Computed values

Mo5 Ti1 [P2/m, #10] by SCAN => electronic DOS in a window of about ±0.2 eV centered on the Fermi energy 0.572 states/eV per atom
S10 Ta3 V1 [P4mm, #99], 3 GPa by DFT (PBE) => computed E_gap 0.0 eV
Pb2 S3 Sn1 [Immm, #71] by PET-MAD-S 1.6 (machine-learned potential) => mean atomic volume 26 Å3/atom
AgCu3Ni2Sn2 [Pmm2], +1.5% uniaxial strain along [100], other dimensions held by PET-OMat-S (machine-learned potential) => elastic strain energy 1.697 meV atom⁻¹, tension-positive uniaxial stress 2.343 GPa